formula & space group & theory & mean distance between the gallium site and the 2 closest atoms [Å] \\
\hline
HfZr$_{3}$Ga$_{4}$ & Cm & DFT-r2SCAN & 2.520 \\